Calculated properties

r²SCAN-D4/SMD//B3LYP-D4 run on HF2⁻-induced splitting of the Si–N bond of the water-solvated silicon nitride cluster Si(NH2)(OH)2-NH2, 3 additional explicit water molecules, 1 M etchant, associative mechanism (remark: this method missed its lab check; the change with temperature is unreliable; ωB97M-V's Si-N barriers are far below those from measured etch rates) finished: base-10 logarithm of the per-bond Eyring rate in s⁻¹ at 80 °C and an etchant concentration of 1 mol L⁻¹ = 6.9
DFT-r2SCAN run on tetragonal zirconia, Ru(Zr) finished: Bader charge of the Ru atom in charge state +4 = 2.28 e, Bader charge of the Ru atom in charge state +2 = 2.28 e, Bader charge of the Ru atom in charge state +1 = 2.19 e, Bader charge of the Ru atom in charge state -1 = 1.56 e, Bader charge of the Ru atom in charge state -4 = 0.38 e